Formula & Symmetry & Method & Remark & Net moment [μB per atom] \\
\hline
BaCaPb2Sn2 & R-3m & r²SCAN & - & 0.00 \\
BiRu2O5 & P21/c & r2SCAN+rVV10 & - & 0.06 \\
RuWO5 & P21, #4 & r2SCAN+rVV10 & - & 0.00 \\
GeMoO4 & P213, #198 & r²SCAN & - & 0.00 \\
NbSbSe4 & P4122, #91 & r2SCAN+rVV10 & - & 0.00 \\
La6O8(O2) & P-1, #2 & r²SCAN & - & 0.00 \\
FeNi3Si2 & Pmc21, #26 & r²SCAN & - & 0.00 \\
MgFe2Ir4Al & I41/amd, #141 & r²SCAN & - & 1.13 \\
Sc7N & P63/mmc & r²SCAN & the magnetic order is undecided & 0.00 \\
Ni2InGaO5 & P2 & r2SCAN+U & - & 0.11 \\
Ge5Se4S & C2/m & r2SCAN+rVV10 & - & 0.00 \\
CrCoAl2 & P4/mmm, #123 & r²SCAN & - & 0.15 \\